formula & symmetry & case & method & γ_surf [J m⁻²] \\
\hline
Au8Cd (301) surface & I4/mmm & - & r²SCAN & 0.85 \\
NiPd (02-21) surface & R-3m & - & r²SCAN & 1.80 \\
LiLa4CuO8 & Cmmm & (100) surface & r²SCAN & 1.13 \\
Al5C3N (10-10) surface & P63mc & - & r²SCAN & 1.63 \\